Simulation summary

Ga2BN3 (space group No. 146)
functional: DFT (r2SCAN)
density: 5.651 g/cm³
mean distance to the nearest neighbour: 1.715 Å
lattice constant a: 5.164 Å
lattice constant c: 14.68 Å
mean distance from the B site to its 4 nearest neighbours: 1.670 Å

Sb2TlP3 (space group No. 187)
functional: DFT (PBEsol)
density: 5.495 g/cm³
mean distance to the nearest neighbour: 2.553 Å
lattice constant a: 4.682 Å
lattice constant c: 8.608 Å
mean distance from the Tl site to its 5 nearest neighbours: 2.900 Å

NiFe2 (space group P-3m1)
functional: DFT (PBEsol)
density: 8.592 g/cm³
mean distance to the nearest neighbour: 2.481 Å
lattice constant a: 2.482 Å
lattice constant c: 6.174 Å
mean distance from the Fe site to its 3 nearest neighbours: 2.481 Å

Mn2TeSe (space group No. 156)
functional: DFT (PBEsol)
density: 4.784 g/cm³
mean distance to the nearest neighbour: 2.583 Å
lattice constant a: 4.266 Å
lattice constant c: 13.93 Å
mean distance from the Te site to its 4 nearest neighbours: 2.691 Å